Calculated properties

BaAlGeF in P4/nmm
functional: r2SCAN meta-GGA
absorptive part of the interband relative permittivity at 0.5 eV: 0.29
absorptive part of the interband relative permittivity at 0.75 eV: 4.8
absorptive part of the interband relative permittivity at 1 eV: 1.6
absorptive part of the interband relative permittivity at 1.25 eV: 1.8
absorptive part of the interband relative permittivity at 1.5 eV: 1.4
absorptive part of the interband relative permittivity at 2 eV: 1.9